ZB GaAs, pair made of a B atom occupying a Ga lattice site and a vacancy on the Ga sublattice, charge 0, spin 3/2, about Cs symmetry, nucleus: As with 4 Ga at 2.45 to 2.47 Å, 8.35 Å from the atom with the most spin | DFT-HSE06 (remark: the ground state is unsure; the isotropic part lacks core polarization; in a test radical the isotropic part was over 25% off the all-electron value) | A$_{iso}$(⁷⁵As): 9.96 MHz | b(⁷⁵As) (anisotropic hf term, A∥ = a + 2b): 5.16 MHz
4H-SiC, pair made of an As atom occupying a Si lattice site and a Si-on-C antisite, 4H polytype, charge 0, spin 1/2, on the hexagonal site of C and the quasi-cubic site of Si, about Cs symmetry, nucleus: As with 3 C at 1.97 to 1.98 Å and 1 Si at 2.21 Å, part of the defect and with the most spin | DD-PBE0 on HSE06 geometries (remark: this charge is never the stable one; the isotropic part lacks core polarization) | A$_{iso}$(⁷⁵As): 1346 MHz | b(⁷⁵As) (anisotropic hf term, A∥ = a + 2b): 37.3 MHz
Si-I, pair made of an As substitutional and a S substitutional, charge 0, spin 1/2, about Cs symmetry, nucleus: As with 3 Si at 2.37 Å, part of the defect, 4.01 Å from the atom with the most spin | PBEsol on HSE06 geometries (remark: the cell is far too small for this state; rough, as it's sensitive to the k-mesh; the isotropic part lacks core polarization; in a test radical the isotropic part was over 25% off the all-electron value) | A$_{iso}$(⁷⁵As): 119 MHz | b(⁷⁵As) (anisotropic hf term, A∥ = a + 2b): 0.36 MHz